First-principles data

1. (213)-oriented BrF4K surface (I4/mcm, #140): r²SCAN+rVV10 E_surf 0.36 J/m²
2. (001)-oriented AlGaMn surface (Amm2, #38): r2SCAN E_surf 1.37 J/m²
3. (112)-oriented NbSi surface (Cmcm, #63): r2SCAN E_surf 1.78 J/m²
4. (331)-oriented half-Heusler AsLiZn surface: r²SCAN+rVV10 E_surf 0.73 J/m²
5. (112)-oriented As3In4S surface (I-42m, #121): r²SCAN+rVV10 E_surf 0.58 J/m²
6. (11-20)-oriented AlFeMn surface (P63/mmc, #194): r2SCAN (remark: perhaps lowered by a distortion) E_surf 1.92 J/m²
7. 1T-MoS2 (P-3m1), (10-12) surface: r²SCAN+rVV10 (remark: perhaps lowered by a distortion) E_surf 0.31 J/m²
8. Zn2OS (I-42d), (103) surface: r2SCAN E_surf 0.83 J/m²
9. (112)-oriented Fe3Ga2Mn3 surface (Pmmm, #47): r2SCAN E_surf 1.74 J/m²
10. (11-23)-oriented Al3Hf2Mo surface (R-3m, #166): r2SCAN E_surf 2.03 J/m²
11. Hf2Zn3 (Cmcm), (170) surface: r2SCAN E_surf 1.70 J/m²
12. Y2ZrN3 (C2/m), (131) surface: r2SCAN E_surf 1.28 J/m²
13. ScTiNi2Sn2 (R3m), (01-15) surface, no spin: r2SCAN E_surf 1.70 J/m²
14. (102)-oriented CaCu4P3 surface (P4/mmm, #123): r2SCAN E_surf 0.67 J/m²
15. (0001)-oriented Cr2Te3 surface (P-31c, #163): r2SCAN E_surf 0.43 J/m²
16. (301)-oriented HgK2SnTe4 surface (I-42m, #121): r2SCAN E_surf 0.27 J/m²
17. (110)-oriented HgRb2Se4Sn surface (I-42m, #121): r2SCAN E_surf 0.20 J/m²
18. (110)-oriented Cu2S2Se2SiZn surface (C2, #5): r²SCAN+rVV10 E_surf 0.62 J/m²
19. (110)-oriented ordered FeGe0.5Si0.5 surface (P4/mmm, #123), no spin: r2SCAN E_surf 1.39 J/m²
20. (111)-oriented FeNi7 surface (Fm-3m, #225): r2SCAN E_surf 2.17 J/m²
21. (101)-oriented NNa5O4W surface (Cmc21, #36): r²SCAN+rVV10 (remark: may be polar) E_surf 0.94 J/m²
22. K3SbSe4 (R3c), (10-11) surface: r²SCAN+rVV10 E_surf 0.34 J/m²
23. (121)-oriented kesterite Ag2Se4SiZn surface: r2SCAN E_surf 0.40 J/m²
24. HfZr4C5 (I4/mmm), (110) surface: r2SCAN E_surf 1.74 J/m²
25. (31-42)-oriented huntite-type B4Ga3O12Y surface: r²SCAN+rVV10 E_surf 1.46 J/m²
26. (201)-oriented Bi3GeS6 surface (Cmc21, #36): r²SCAN+rVV10 E_surf 0.28 J/m²
27. SrSeO4 (P21/c), (001) surface: r²SCAN+rVV10 E_surf 0.55 J/m²
28. (100)-oriented F6MgNi2 surface (P42/mnm, #136): r²SCAN+U E_surf 0.87 J/m²
29. (115)-oriented BHo2Pt8 surface (Amm2, #38): r2SCAN E_surf 1.40 J/m²
30. (11-1)-oriented AsIn3S3 surface (Cm, #8): r²SCAN+rVV10 E_surf 0.63 J/m²
31. (10-10)-oriented CaN3Nb2 surface (P63/mcm, #193): r2SCAN E_surf 1.81 J/m²
32. (103)-oriented BrSbSe surface (Pnma, #62): r²SCAN+rVV10 E_surf 0.26 J/m²